GeSiN2O (space group Cm, No. 8), +1.5% axial strain in the [010] direction by GGA-PBE -> volume per atom 13.3 Å³ per atom
Sr3NiVO7 (space group I4mm) by PBE+U -> volume per atom 13.0 Å³ per atom